According to strained cells' stresses (r2SCAN), Ga1 O1 in Imm2 has a longitudinal elastic constant cl (input to AMSET) of 135 GPa.

At the r2SCAN0 level, Ga4 O7 Sr1 in C2/c shows a high-frequency relative permittivity of 2.86, a lowest optical phonon frequency at Γ of 78 cm⁻¹ and a highest zone-centre phonon wavenumber with the longitudinal-optical (LO) correction of 891 cm⁻¹.

At the DFT (r2SCAN) level, Sm-type Li(10-17) shows a surface energy of 0.51 J/m2.

According to time-dependent r2SCAN, rutile-type RuO₂ has an energy of the dominant peak in the electron energy-loss spectrum from time-dependent DFT of 31.4 eV.